Computed values

We ran DFT (r2SCAN) on Sr3Rh2P (strontium rhodium phosphide) [#167] and found that its number of 4d electrons per rhodium atom in filled states is 8.7, its DOS-weighted average of E − EF over occupied Rh 4d states is -2.14 eV, its number of 3p electrons per phosphorus atom in filled states is 4.1 and its DOS-weighted average of E − EF over occupied P 3p states is -3.47 eV.

We ran r2SCAN+rVV10 on YbBiBr6 (ytterbium bismuth bromide) [#146] and found that its number of 5d electrons per ytterbium atom in filled states is 1.9, its number of 4f electrons per ytterbium atom in filled states is 13.2, its centre of gravity of the occupied Yb 4f states with respect to the top of the valence band is -1.73 eV, its number of 6s electrons per bismuth atom in filled states is 2.0, its centre of gravity of the occupied Bi 6s states with respect to the top of the valence band is -9.04 eV and its number of 6p electrons per bismuth atom in filled states is 2.0.